Simulation summary

crystal; space group; method; calculated minimum direct band gap [eV]; calculated electronic band gap E_g with SOC included [eV]
Mg3WO6; P21/c; HSE; 4.68; 4.60